We ran DFT-r2SCAN on NiIr4 [R-3m] and found that its elastic tensor component C11 is 653 GPa, its elastic tensor component C12 is 211 GPa, its elastic tensor component C13 is 169 GPa, its elastic tensor component C33 is 619 GPa, its elastic tensor component C44 is 175 GPa and its elastic tensor component C14 is -39.0 GPa.
We ran DFT-r2SCAN on SrBiO3 [R3] and found that its elastic tensor component C11 is 168 GPa, its elastic tensor component C12 is 107 GPa, its elastic tensor component C13 is 58.5 GPa, its elastic tensor component C33 is 112 GPa, its elastic tensor component C44 is 40.8 GPa and its elastic tensor component C14 is -0.7 GPa.
We ran DFT-r2SCAN on Ni5Al [Cmmm] and found that its elastic tensor component C11 is 283 GPa, its elastic tensor component C12 is 168 GPa, its elastic tensor component C13 is 165 GPa, its elastic tensor component C22 is 282 GPa, its elastic tensor component C23 is 170 GPa and its elastic tensor component C33 is 277 GPa.
We ran r2SCAN+rVV10 on FeC6H2O4N2·2H2O [P-1] and found that its elastic tensor component C45 is -7.8 GPa, its elastic tensor component C46 is -6.2 GPa and its elastic tensor component C56 is 7.5 GPa.